DFT results

We ran r2SCAN on the (111) facet of L12 YPd3 (space group Pm-3m) (YPd3 termination above YPd3) and found that its Δz of surface Pd (positive away from the slab center) is -0.06 Å and its Δz of surface Y (positive away from the slab center) is 0.00 Å. When the (001) facet of monoclinic Al4(P2S6)3 (space group C2) (9 S termination above 3 P) is calculated with r2SCAN+rVV10, the Δz of surface S (positive away from the slab center) is 0.01 Å. When the (20-1) facet of monoclinic Nd3Si2S8Br (space group C2/c) (S termination above S, S and S) is calculated with r2SCAN, the Δz of surface S (positive away from the slab center) is -0.04 Å. When the (31-2) facet of monoclinic Fe3Ge4 (space group C2/m) (Ge termination above Fe) is calculated with r2SCAN, the Δz of surface Ge (positive away from the slab center) is -0.01 Å. We ran r2SCAN on the (100) facet of orthorhombic Mo2RuB2 (space group Pnnm) (Mo termination above RuB2) and found that its Δz of surface Mo (positive away from the slab center) is -0.14 Å. We ran r2SCAN on the (001) facet of tetragonal Al2GeS (space group I-42d) (a half layer of Al termination above GeS) and found that its Δz of surface Al (positive away from the slab center) is -1.74 Å. When the (110) facet of triclinic Y3CuO6 (space group P-1) (O termination above O and Y) is calculated with r2SCAN, the Δz of surface O (positive away from the slab center) is -0.36 Å. When the (001) facet of orthorhombic YRhIr (space group Imma) (a half layer of Rh termination above Y) is calculated with r2SCAN, the Δz of surface Rh (positive away from the slab center) is -0.17 Å. When the (111) facet of orthorhombic ZrAuZnSn (space group Pmmm) (ZrAuZnSn termination above ZrAuZnSn) is calculated with r2SCAN, the Δz of surface Zr (positive away from the slab center) is -0.19 Å, the Δz of surface Au (positive away from the slab center) is -0.09 Å, the Δz of surface Zn (positive away from the slab center) is -0.06 Å and the Δz of surface Sn (positive away from the slab center) is 0.34 Å. When the (112) surface of Sr2Zn4Ga3Sn (space group P-4m2) (ending in Ga over Zn) is calculated with r2SCAN, the Δz of surface Ga (positive away from the slab center) is -0.21 Å. We ran r2SCAN on the (100) facet of monoclinic Y2CuGa2 (space group C2/m) (Cu termination above Y) and found that its Δz of surface Cu (positive away from the slab center) is -0.35 Å. When the (110) facet of beta-GdH2 (GdH2 termination above GdH2) is calculated with r2SCAN, the Δz of surface Gd (positive away from the slab center) is -0.20 Å and the Δz of surface H (positive away from the slab center) is 0.05 Å. We ran r2SCAN+rVV10 on the (010) facet of orthorhombic Ba2TmInSe5 (space group Cmc21) (Se termination above InSe) and found that its Δz of surface Se (positive away from the slab center) is -0.02 Å. When the (10-11) surface of ZnP2N4 (space group R-3) (ending in ZnN3 over PN) is calculated with r2SCAN, the Δz of surface Zn (positive away from the slab center) is -0.75 Å. When the (0001) surface of CaScIrO6 (space group P-31c) (ending in half a plane of Ca over 3 O) is calculated with r2SCAN, the Δz of surface Ca (positive away from the slab center) is -1.37 Å. We ran r2SCAN+rVV10 on the (100) facet of orthorhombic RbAuSe (space group Cmcm) (RbAuSe termination above RbAuSe) and found that its Δz of surface Rb (positive away from the slab center) is -0.06 Å, its Δz of surface Au (positive away from the slab center) is 0.00 Å and its Δz of surface Se (positive away from the slab center) is 0.04 Å. When the (11-20) facet of 14H-SiC (SiC termination above SiC) is calculated with r2SCAN, the Δz of surface Si (positive away from the slab center) is -0.24 Å and the Δz of surface C (positive away from the slab center) is -0.02 Å. When the (100) facet of orthorhombic SrCuSn2 (space group Cmcm) (SrCuSn2 termination above SrCuSn2) is calculated with r2SCAN, the Δz of surface Sr (positive away from the slab center) is -0.13 Å and the Δz of surface Cu (positive away from the slab center) is -0.20 Å. We ran r2SCAN on the (110) facet of cubic Ba2MgUO6 (space group Fm-3m) (a half layer of O termination above Ba2MgUO2) and found that its Δz of surface O (positive away from the slab center) is -0.20 Å. When the (001) facet of orthorhombic TiMoN2 (space group Pmmn) (Mo termination above 2 N) is calculated with r2SCAN, the Δz of surface Mo (positive away from the slab center) is -0.16 Å. We ran r2SCAN on the (10-10) facet of trigonal ordered ScPt2Ga0.5Al0.5 (space group P-3m1) (a half layer of GaAl termination above ScPt2) and found that its Δz of surface Ga (positive away from the slab center) is -0.10 Å and its Δz of surface Al (positive away from the slab center) is -0.23 Å. We ran r2SCAN on the (110) facet of L12 VCo3 (a half layer of Co termination above VCo) and found that its Δz of surface Co (positive away from the slab center) is -0.11 Å. We ran r2SCAN on the (310) surface of BeCN2 (space group I-42d) (ending in Be over N) and found that its Δz of surface Be (positive away from the slab center) is -0.71 Å. When the (100) surface of HgZnTe2 (space group P-4m2) (ending in half a plane of ZnTe over HgTe) is calculated with r2SCAN+rVV10, the Δz of surface Zn (positive away from the slab center) is -0.55 Å and the Δz of surface Te (positive away from the slab center) is 0.24 Å. We ran r2SCAN on the (100) surface of CdAl4O7 (space group C2/c) (ending in half a plane of CdO over AlO2) and found that its Δz of surface Cd (positive away from the slab center) is -0.77 Å and its Δz of surface O (positive away from the slab center) is -0.45 Å. When the (110) facet of cubic antiperovskite La3AlN (a half layer of La termination above LaAlN) is calculated with r2SCAN+rVV10, the Δz of surface La (positive away from the slab center) is -0.39 Å. When the (110) surface of MgGa5O8 (space group F-43m) (ending in half a plane of O over half a plane of Ga, half a plane of O and MgGa3O4) is calculated with r2SCAN, the Δz of surface O (positive away from the slab center) is -0.04 Å. We ran r2SCAN+rVV10 on the (210) surface of Po (space group Pm-3m) (ending in half a plane of Po over Po) and found that its Δz of surface Po (positive away from the slab center) is -0.21 Å. We ran r2SCAN on the (10-11) facet of hexagonal Pr5Sn3 (space group P63/mcm) (Sn termination above a half layer of Pr and Pr) and found that its Δz of surface Sn (positive away from the slab center) is -0.71 Å. We ran r2SCAN on the (010) facet of triclinic CuMg2(PO4)2 (space group P-1) (a half layer of Cu termination above O) and found that its Δz of surface Cu (positive away from the slab center) is -0.87 Å. When the (110) facet of cubic ScCo3C (space group Pm-3m) (a half layer of Co termination above ScCoC) is calculated with r2SCAN, the Δz of surface Co (positive away from the slab center) is -0.19 Å. We ran r2SCAN+U on the (01-12) facet of rhombohedral MnGe(BO3)2 (space group R-3) (B termination above O) and found that its Δz of surface B (positive away from the slab center) is -0.53 Å.